First-principles data

Within r2SCAN meta-GGA, Fe2IrP (I-4) is found to have a net magnetic moment μ of 1.37 μ_B/atom.

Within r2SCAN meta-GGA, Nb3Be2 intermetallic (P4/mbm, no. 127) is found to have a volume of 14.2 Å³ per atom.